{"formula": "the gas-phase reaction WO2Cl2 + H2 → WO2HCl + HCl", "xc": "PBE0-D3(BJ)", "remark": "not checked against measurements", "single-step enthalpy barrier at 298 K from separated reactants [kJ/mol]": 135.6, "activation entropy at 298 K and 1 bar for a single step, relative to separated reactants [J/(mol K)]": -112}
{"formula": "monoclinic zirconia", "case": "aluminum substituting for zirconium, charge 0, spin 1/2, about C1 symmetry, nucleus: O with 1 Al at 2.11 Å and 2 Zr at 2.32 to 2.34 Å, with the most spin", "xc": "DD-PBE0 on HSE06 geometries", "remark": "a lower, rearranged state exists", "¹⁷O isotropic hyperfine coupling constant [MHz]": -45.6, "¹⁷O dipolar hyperfine coupling T (A∥ = a_iso + 2T) [MHz]": -127, "oxygen-17 quadrupole coupling constant (QCC) [MHz]": -14.4, "spin-up minus spin-down electron count in the atom's Voronoi cell [electrons]": 0.874}
{"formula": "an isolated pair of neutral Zn and W atoms", "case": "lowest electronic state found, positive if the W end is positive", "xc": "scalar-relativistic r2SCAN", "electric dipole moment μ(r = 2.4 Å) [D]": 0.60}
{"formula": "peroxide center from intrinsic hole trapping (q = +2) in amorphous indium-gallium-zinc oxide with a metal atom ratio of 3:2:1", "case": "on atoms within a few Å of an O site at the top of the valence band, originally bonded to Zn at 1.90 Å, Ga at 1.90 Å, Zn at 1.97 Å, In at 2.18 Å", "xc": "HSE06 (relaxed in HSE06)", "remark": "a learned potential made the glass; not checked against measurements, and a related check on crystals missed; one site in one model; includes a lasting rearrangement of the glass", "U_eff [eV]": -0.29}
{"formula": "amorphous phase of In-Ga-Zn-O with 1:1:2 cation stoichiometry", "case": "In atom (bonded to 5 O at 2.06 to 2.27 Å), quenched structure 2, no defects", "xc": "HSE06 on r2SCAN geometries", "remark": "such values missed their lab check, which had only other elements; a learned potential made the glass", "¹¹⁵In NMR quadrupolar coupling parameter C_Q [MHz]": -160}
{"formula": "wurtzite AlN containing 16.7 at.% scandium relative to total cations", "case": "(0001) layer biaxially strained by -1%, one Al₄₀Sc₈N₄₈ quasirandom cell, no configurational averaging", "xc": "r2SCAN+rVV10", "effective coordination number (ECN) of Al": 4.0, "average bond distance of Al to its bonded neighbors [Å]": 1.890, "effective coordination number (ECN) of Sc": 4.0, "average bond distance of Sc to its bonded neighbors [Å]": 2.054, "effective coordination number (ECN) of N": 3.9, "average bond distance of N to its bonded neighbors [Å]": 1.907}
{"formula": "TaSi₂ growth on the Si-terminated TaSi₂(10-12) surface by thermal ALD with sequential pulses of Ta(N(CH₃)₂)5 and then SiH₃CH₃", "case": "doses: 10 Pa for 2 s then 100 Pa for 10 s, with 5 s purges", "xc": "a mean-field microkinetic model on optB88-vdW//rev-vdW-DF2 (worse than guessing on published processes)", "remark": "this model missed its lab check; the model has no sink for the precursor's carbon, so any that stays limits growth; saturation is unsure, as dense layers rebuild the surface; no growth of TaSi2, with solid C favoured; that may be false, as this functional puts deposition too far uphill; not yet steady", "net growth per cycle of silicon at a deposition temperature of 200 °C [atoms/nm²]": 0.013, "net growth per cycle of tantalum at a deposition temperature of 200 °C [atoms/nm²]": 0.00}
{"formula": "acetic acid-induced Ga–P scission in Ga(OH)₂(H₂O)-PH₂ (a cluster mimicking GaP) in aqueous medium", "case": "microsolvated by 3 additional H2O, etchant at 1 M, associative route (new group binds the metal first), not the lowest identified", "xc": "LC-ωPBE-D3(BJ)/SMD//B3LYP-D4", "remark": "this method missed its lab check; the metal has fewer neighbors than in many solids, so may react far more easily than its film; the metal may hold too few waters; ωB97M-V's barriers on metals are below measured ones", "Gibbs free energy of activation ΔG‡ at 25 °C for the greatest climb from the reactants or any previously reached minimum [kJ/mol]": 65.0}